Q: What does r2SCAN give for orthorhombic Ra2WO5 [Pna21, #33]?
A: The ρ is 9.08 g/cm³, the energy above the convex hull of competing phases is -28 meV/atom and the cohesive energy (E_coh) is 6.00 eV per atom.

Q: What does r2SCAN+rVV10 give for K3Cu4Se4 [Amm2]?
A: The ρ is 4.54 g/cm³, the cohesive energy (E_coh) is 3.41 eV per atom and the N(EF) is 0.214 per eV per atom.

Q: What does r2SCAN+rVV10 give for tetragonal BeB2Te4 [I-4, #82]?
A: The ε(0) is 10.1.

Task: estimate the r2SCAN+rVV10 result for demicheleite-(Cl) (BiSCl) [Pnma].
Answer: theoretical Kane energy at the minimum direct band gap 0.00 eV and theoretical absorption onset offset E_onset − Eg 0.24 eV

Q: What does DD-r2SCANH with spin-orbit coupling give for monoclinic RhBr3 (rhodium(III) bromide) [C2/m, #12]?
A: The lowest direct band-to-band transition energy minus band gap in DD-r2SCANH is 0.11 eV.

Task: estimate the r2SCAN result for orthorhombic Pa2Re3Al9 [Cmcm, #63].
Answer: average volume per atom 16.9 A^3/atom

Q: What does r2SCAN with spin-orbit coupling give for trigonal Bi2InPSe3 [P3m1, #156]?
A: The r²SCAN single-axis weight of the spin polarisation at the bottom of the conduction band is 50 %, the CBM spin splitting (r2SCAN) is 24 meV, the r2SCAN spin splitting at the valence band maximum is 65 meV, the r²SCAN conduction-band-edge Rashba constant is 0.76 eV Å and the valley splitting energy at the top of the valence band with the r2SCAN meta-GGA is 0.000 meV.

Q: What does HSE06 give for Ruddlesden–Popper NaSmTiO4 [P4/nmm, #129] (remark: 4f levels left out)?
A: The theoretical direct gap Eg^dir is 4.27 eV.